Formula & Symmetry & Theory & Remark & Mixing energy relative to SrPd$_{2}$As$_{2}$ and BaPd$_{2}$As$_{2}$ in the I4/mmm structure [meV per atom] \\
\hline
Pd$_{4}$SrBaAs$_{4}$ & Cmmm & PET-OMat-S (machine-learned potential) & doubtful: the cell and its end members may not have kept one structure & 2.839 \\